DFT results

| compound | case | functional | remark | result |
|---|---|---|---|---|
| gaseous SbCl3(PH3) | name: trichloro(phosphine)antimony | ωB97M-V//ωB97X-D3(BJ) | not checked against measurements; DFT may falsely share the charge between the ion's pieces | first adiabatic ionization energy (cation fragmented but still loosely held together) 9.01 eV |
| a Si dangling bond (backed by two O and one Si) near the interface of SiO2 on Si(110) | 1.4 Å into the amorphous SiO2 from interface 1, total charge 0, reaction: Si-H + H2O → Si-OH + H2 | HISS | one path at one site in one model; the products have a lower arrangement; not checked against measurements | reverse activation energy 1.98 eV; total-energy change from initial to final state -0.10 eV |